According to HSE06 on r2SCAN geometries, an In atom (bonded to 5 O; 3.53 Å from the defect) at an O vacancy holding two H (charge 0; as two H on metals; the missing O was bonded to 2 In and 1 Zn; nearest metals In at 2.0 Å, In at 2.4 Å, Zn at 3.2 Å, Ga at 3.3 Å and Ga at 3.6 Å) in amorphous-phase InGaZnO$_{4}$ (remark: such values missed their lab check, which had only other elements; a learned potential made the glass) has a ¹¹⁵In quadrupole coupling C_Q (eQV_zz/h) of 257 MHz.